Computed values

r²SCAN gives MgCoB (P4/nmm) a colour parameter L* of 80, a colour parameter a* of -3, a CIE b* of 10 and a CIELAB chroma of 10.
r²SCAN gives BiMg2S (R-3m) a colour parameter L* of 73, a colour parameter a* of -4, a CIE b* of 7 and a CIELAB chroma of 9.
r²SCAN gives Ca2Zn5Ge3 (Ibam) a colour parameter L* of 78, a colour parameter a* of -1, a CIE b* of -2 and a CIELAB chroma of 2.
r²SCAN gives PdYZn4 (Cmcm) a colour parameter L* of 87, a colour parameter a* of -1, a CIE b* of 10 and a CIELAB chroma of 10.
r²SCAN predicts that AgCaGaSr (Amm2) has a colour parameter L* of 81, a colour parameter a* of 2, a CIE b* of 8 and a CIELAB chroma of 8.
r²SCAN gives Ga4SnZn (P6/mmm) a colour parameter L* of 96, a colour parameter a* of 1, a CIE b* of 0.00 and a CIELAB chroma of 1.
r²SCAN gives Ca2Ga3GeRh4 (P-4m2) a colour parameter L* of 82, a colour parameter a* of -1, a CIE b* of 3 and a CIELAB chroma of 3.
r²SCAN gives Ag4GaIn5 (C2/m) a colour parameter L* of 93, a colour parameter a* of 0.00, a CIE b* of 1 and a CIELAB chroma of 1.